First-principles data

At the r2SCAN+rVV10//rev-vdW-DF2 level, the elementary step SiFN(CH3)2* + * → N(CH3)2* + SiF* on Si-terminated NbSi2(10-12) (remark: not checked against measurements) shows a reaction energy E_rxn, non-interacting separate adsorbates of -0.39 eV.
According to r2SCAN+rVV10, the reaction [CH3O3S]* + MoCl5 → Cl* + [CH3O3S]MoCl4* at a full inhibitor layer of methanesulfonic acid (bound by MeSO3H → CH3SO3* + ½ H2; 5.9 per nm²), less one molecule per cell, on bare Mo(110) surface (1.54 nm² cell) (remark: not checked against measurements; the reference layer relaxed to a lower form) has an E(adsorbed products) − E(separated reactants) of -1.96 eV.